compound	system	method	remark	long-range E_m from the lowest-energy site in the +1 charge state [eV]
hydrogen interstitial (H_i) in amorphous In-W oxide with In:W = 14:1	N = 156 atoms, sample 3	HSE06	a learned potential made the glass; the activation energy is too high, to judge by measurements on In-Ga-Zn oxides	1.35